Calculated properties

According to LAK on r²SCAN geometries, an O atom (bonded to 1 In, 1 Ga and 1 Zn; 3.16 Å from the defect) at an O vacancy (charge 0; the missing O was bonded to 2 In and 2 Zn; nearest metals In at 1.7 Å, Zn at 2.1 Å, In at 2.2 Å, Zn at 2.6 Å and Ga at 3.2 Å) in a-In–Ga–Zn–O with cation ratio In:Ga:Zn = 3:1:1 (remark: such values missed their lab check; a learned potential made the glass) has an oxygen-17 quadrupolar coupling C_Q of 4.30 MHz.

At the r2SCAN meta-GGA level, a Ga atom (bonded to 4 O; 3.85 Å from the defect) at an O vacancy holding two H (charge +2; as one H on metal and a hydroxyl; the missing O was bonded to 2 In, 1 Ga and 1 Zn; nearest metals Zn at 2.0 Å, Ga at 2.1 Å, In at 2.5 Å, In at 2.9 Å and Ga at 3.2 Å) in a-In–Ga–Zn–O with cation ratio In:Ga:Zn = 1:2:1 (remark: such values missed their lab check; a learned potential made the glass; the sign means little, as η is near 1) shows a NQCC C_Q for Ga-71 of 17.6 MHz and an asymmetry parameter η of the electric field gradient tensor of 0.90.